transition-state theory on ωB97M-V//r2SCAN+rVV10 predicts that the reaction H* + H* → H2(g) (recombinative desorption) with one atom from each of two neighbouring top atoms that aren't dimerised (SiH-H and SiH-H) on H-covered Si(001)-2×1, strained by +1.5% in its plane (2.44 nm² cell) (remark: r2SCAN+rVV10 missed its lab check on barriers; a lower path may exist) has a log10 of k in 1/s for the activated step at a temperature of 400 °C of -7.6, a log10 of k in 1/s for the activated step at a temperature of 600 °C of -2.3, a log10 of k in 1/s for the activated step at a temperature of 800 °C of 1.0 and a log10 of k in 1/s for the activated step at a temperature of 1000 °C of 3.3.
transition-state theory on HSE06-D3(BJ)//r2SCAN+rVV10 gives the reaction O-InMe2* + H2O → O-InMe(OH)* + CH4 (co-reactant's ligand exchange; following O-H* + InMe3 → O-InMe2* + CH4; the grafted In is bonded to one O and one OH of the surface) on α-cristobalite SiO$_{2}$(101) with 4.9 single Si-OH groups per nm² (1.63 nm² cell) (remark: r2SCAN+rVV10 missed its lab check on barriers) a lg(k/s⁻¹), adsorbed state → TS, at 300 °C of 3.2 and a lg(k/s⁻¹), adsorbed state → TS, at 400 °C of 4.8.
transition-state theory on rev-vdW-DF2//r2SCAN+rVV10 predicts that the reaction Cl* + H* → HCl(g) (recombinative desorption; both atoms leave one Ge atom) with both atoms from the first of two neighbouring top atoms that aren't dimerised (GeH-Cl and GeH-H) on otherwise H-covered Si(001)-2×1, with its top three layers of Ge (2.36 nm² cell) (remark: r2SCAN+rVV10 missed its lab check on barriers) has a log10 of k in 1/s for the activated step at a temperature of 400 °C of 2.5, a log10 of k in 1/s for the activated step at a temperature of 600 °C of 5.1, a log10 of k in 1/s for the activated step at a temperature of 800 °C of 6.8 and a log10 of k in 1/s for the activated step at a temperature of 1000 °C of 7.9.